Simulation summary

With ωB97M-V/SMD//B3LYP-D4, we obtain for the intermediate in the aqueous cleavage of the Sc-N bond of Sc(OH)F(H2O)-NHSc(OH)2(H2O) (a cluster model of ScN) by H2O2 (keeping its O-O bond) (3 further explicit waters, etchant at 1 mol/L, a path on which the metal first binds the new group; at this point: with the bond whole and a new group other than water on the metal) a Wiberg bond index of the Sc–N bond to the leaving group of 0.47, an IAO charge on the central Sc atom of 1.39 e and an IAO partial charge of the leaving nitrogen atom of -0.99 e.